Computed values

When LaFePtB2 (F222) is calculated with r2SCAN+rVV10, the volume is 15 Å³/atom.
We ran BLYP on C-site B (B$_{\mathrm{C}}$) in K$_{2}$MgC$_{2}$O$_{6}$ (#166) (1 of 8 replaced) and found that its net spin moment of the cell is 0.973 μB and its largest spin moment on one atom is 0.214 μB.